Simulation summary

A Cd atom occupying a Ga lattice site (site 3 of 3) in Ga7P6As in No. 146 (sublattice concentration 1/14) was studied in r2SCAN, where its unit cell dimension a equals 10.29 Å, its length of lattice vector c equals 9.573 Å, its average nearest-neighbor distance at the 4-coordinate dopant site equals 2.522 Å and its relative variation of the volume per atom equals 1.469 %.
A neutral Ge-site vacancy in CuCrGeS4 in No. 12 (28-atom simulation cell) was studied in HSE06 (remark: doubtful), where its total magnetic moment per cell equals 0.500 μ_B and its maximum local spin moment equals 2.884 μ_B.
A (110) film of Nb2WMo (about 9 Å thick, with Ta for the outermost Mo) was studied in PBEsol, where its WF equals 4.72 eV.
Pb3Hg3SeTe4S in No. 8 was studied in LDA (remark: doubtful: it includes the strain energy of another functional's geometry), where its ΔH_f equals -0.18 eV atom⁻¹.
A neutral C-site vacancy in Mn4ZnGaC2 in No. 187 (pure-element reservoirs, 32-atom supercell) was studied in r2SCAN+rVV10, where its defect formation energy equals 0.90 eV.
Within PBEsol, Ca substituting for Ti (6-fold site) in TiO in P-62m (1 in 18) is found to have a substitutional energy of 0.72 eV.
Within MACE-MPA-0 (machine-learned potential), ScPd2Cu in No. 139 is found to have a stiffness matrix element C44 of 67.14 GPa, a Hill-averaged Poisson ratio of 0.329, an aggregate compressional wave velocity V_P of 4.800 km/s, an isotropic aggregate V_S of 2.424 km/s and a θ_D^el of 323.0 K.
the BaRhB (101) surface in No. 129 (film 10.8 angstroms in thickness) was studied in r2SCAN+SOC (remark: doubtful), where its average DOS within approximately ±0.2 eV of the Fermi level equals 0.652 states/eV per atom.
Within HSE06+D3(BJ), Sr2SeI2 in No. 12 is found to have a calculated E_gap of 3.77 eV.
Within vdW-DF3-opt1, a Zn atom occupying a Pt lattice site (next to 4 Mg and 8 Pt) in MgPt6Ga in No. 123 (sublattice concentration 1/24) is found to have an average DOS within approximately ±0.4 eV of the Fermi level of 0.638 states/eV per atom.
the Ti3Fe2Al (101) surface in No. 123 (film 8.3 angstroms in thickness) was studied in EAM (force field), where its surface formation energy equals 1.63 J m⁻².
the CaLaAuZn (110) surface in No. 216 (film 7.7 angstroms in thickness) was studied in PBEsol, where its surface formation energy equals 0.87 J m⁻².